Computed values

[LDA] tetragonal FePdSb (P4/nmm, #129), moments aligned ↑↑↓↓: magnetic moment per atom = 0.00 Bohr magnetons per atom